* first transition state in the aqueous oxidation of the Si-C bond of Si(OSiH3)2(OH)-CH3 (a cluster model of a low-k organosilicate) by H2O2, 3 further explicit waters, etchant at 1 mol/L, multistep oxidation; at this point: Si-O forms and 2 H transfers: B3LYP-D4/C-PCM Si–C(leaving group) distance 1.873 Å, imaginary frequency magnitude 598 cm^-1, forming Si–O bond distance 1.911 Å, forming bond–leaving group bond angle 86 °
* transition state of the gas-phase ligand exchange Ni(CH2CHCH2)Cp + SiCl4 → NiCpCl + SiCl3CH2CHCH2, on the triplet potential energy surface: ωB97X-D3(BJ) forming Si–C bond length 2.63 Å, forming-bond Si-C Mayer BO 0.34
* first transition state in the aqueous cleavage of the Si-C bond of Si(OH)F2-CH3 (a cluster model of a low-k organosilicate) by water (helped by ethylenediamine), 3 further explicit waters, etchant at 1 mol/L, associative path; at this point: Si-O forms and 2 H transfers: B3LYP-D4/C-PCM Si–C(leaving group) distance 1.853 Å, imaginary frequency magnitude 146 cm^-1, forming Si–O bond distance 2.230 Å, forming bond–leaving group bond angle 85 °
* transition state of the gas-phase reaction Ru(C2H5)Cp(CO)2 + Si(NH2)(OSiH3)3 → Ru(NH2)Cp(CO)2 + Si(OSiH3)3(CH2CH3), singlet path; second reactant: a molecular model of an amino group on oxide; surface modeled: silicon oxynitride: ωB97X-D3(BJ) forming Si–C bond length 1.95 Å, forming-bond Si-C Mayer BO 0.99